DFT results

r2SCAN gives a (331)-oriented surface of cesium closo-dodecaborate (space group Fm-3) (H-terminated, with a half-occupied layer of H, BH (out of B2H), H (out of BH), B (out of BH), B (out of B2H), B, CsH, a half-occupied layer of H, B, B, H and B beneath) an outward shift δz of outer H atoms with respect to mid-slab of -0.06 Å.
r2SCAN gives a (100)-oriented surface of Sr-hardystonite (strontium zinc silicate) (O-terminated, with Sr beneath) an outward shift δz of outer O atoms with respect to mid-slab of -0.16 Å.
r2SCAN gives a (10-110)-oriented surface of Be2(BO3)F (space group R-3c) (terminated by a half-occupied layer of F, with O beneath) an outward shift δz of outer F atoms with respect to mid-slab of -0.10 Å.
r2SCAN+U predicts that a (101)-oriented surface of Ti2VO6 (space group P42/mnm) (terminated by a half-occupied layer of V, with O beneath) has an outward shift δz of outer V atoms with respect to mid-slab of -0.35 Å.
r2SCAN+rVV10 predicts that a (110)-oriented surface of Ag2BeSiTe4 (space group I-4) (terminated by a half-occupied layer of AgBe, with Te beneath) has an outward shift δz of outer Ag atoms with respect to mid-slab of -0.75 Å and an outward shift δz of outer Be atoms with respect to mid-slab of -2.31 Å.
r2SCAN gives a (110)-oriented surface of Ba8PtAu2 (space group C2/m) (Ba-terminated, with Ba and Au beneath) an outward shift δz of outer Ba atoms with respect to mid-slab of -0.20 Å.
r2SCAN predicts that a (130)-oriented surface of BaZrSiO5 (space group C2/c) (terminated by 2 O, with O beneath) has an outward shift δz of outer O atoms with respect to mid-slab of -0.16 Å.
r2SCAN predicts that the (100) surface of PrNi4Cd (space group F-43m) (ending in half a plane of Cd over 2 Ni) has an outward shift δz of outer Cd atoms with respect to mid-slab of -0.12 Å.
r2SCAN+rVV10 predicts that a (0001)-oriented surface of hafnium diselenide (space group R-3m) (Se-terminated, with Hf beneath) has an outward shift δz of outer Se atoms with respect to mid-slab of 0.00 Å.
r2SCAN gives the (110) surface of Cu2CdSiSe4 (space group Pmn21) (ending in CdSe over CuSe) an outward shift δz of outer Cd atoms with respect to mid-slab of -0.75 Å and an outward shift δz of outer Se atoms with respect to mid-slab of 0.06 Å.
r2SCAN gives a (001)-oriented surface of orthorhombic silver(I) sulfate (space group Fddd) (terminated by 2 O, with Ag2S beneath) an outward shift δz of outer O atoms with respect to mid-slab of 0.02 Å.
r2SCAN+U predicts that a (10-1)-oriented surface of SrVF6 (space group P-1) (F-terminated, with F and F beneath) has an outward shift δz of outer F atoms with respect to mid-slab of -0.08 Å.
r2SCAN gives the (021) surface of Sc2Zn3 (space group Cmcm) (ending in Zn over Sc) an outward shift δz of outer Zn atoms with respect to mid-slab of -0.16 Å.
r2SCAN+rVV10 predicts that a (1-11)-oriented surface of C18H20Cu2I2N2O4S2 (space group P-1) (terminated by a half-occupied layer of H2I2, with H beneath) has an outward shift δz of outer H atoms with respect to mid-slab of 0.07 Å and an outward shift δz of outer I atoms with respect to mid-slab of -0.13 Å.
r2SCAN predicts that a (10-10)-oriented surface of ScCrC2 (space group P63/mmc) (terminated by Cr (out of CrC2), with 2 C (out of CrC2) and 2 Sc beneath) has an outward shift δz of outer Cr atoms with respect to mid-slab of -0.13 Å.
r2SCAN+U predicts that a (100)-oriented surface of Th2S3-type titanium sesquioxide (O-terminated, with Ti beneath) has an outward shift δz of outer O atoms with respect to mid-slab of 0.65 Å.
r2SCAN predicts that the (100) surface of BaLa2PtO5 (space group P4/mbm) (ending in La over 2 O) (remark: The ionisation energy lies outside the usual range, so it may be wrong) has an outward shift δz of outer La atoms with respect to mid-slab of -0.41 Å.
r2SCAN predicts that a (100)-oriented surface of ZrCuSiP (space group P4/nmm) (ZrCuSiP-terminated, with ZrCuSiP beneath) has an outward shift δz of outer Zr atoms with respect to mid-slab of -0.20 Å, an outward shift δz of outer Cu atoms with respect to mid-slab of -0.12 Å, an outward shift δz of outer Si atoms with respect to mid-slab of -0.06 Å and an outward shift δz of outer P atoms with respect to mid-slab of 0.09 Å.
r2SCAN gives a (10-11)-oriented surface of Sc3Rh4Zn (space group R-3m) (terminated by a half-occupied layer of Zn, with Rh beneath) an outward shift δz of outer Zn atoms with respect to mid-slab of -0.21 Å.
r2SCAN gives a (100)-oriented surface of cubic Laves phase LuFe2 (terminated by a half-occupied layer of Fe, with Lu beneath) an outward shift δz of outer Fe atoms with respect to mid-slab of -0.20 Å.
r2SCAN predicts that a (01-12)-oriented surface of MgHgO2 (space group R-3m) (O-terminated, with MgHg beneath) has an outward shift δz of outer O atoms with respect to mid-slab of -0.15 Å.
r2SCAN predicts that a (010)-oriented surface of trisodium hexahydroaluminate (space group P21/c) (H-terminated, with H beneath) has an outward shift δz of outer H atoms with respect to mid-slab of -0.19 Å.
r2SCAN+rVV10 predicts that a (110)-oriented surface of orthorhombic silicon diselenide (Se-terminated, with Se and 2 Si beneath) has an outward shift δz of outer Se atoms with respect to mid-slab of 0.03 Å.
r2SCAN gives a (110)-oriented surface of PrSiP3 (space group Pna21) (Pr-terminated, with P, Pr, SiP, SiP2, P, Si, 4 P, P and PrP2 beneath) an outward shift δz of outer Pr atoms with respect to mid-slab of -0.44 Å.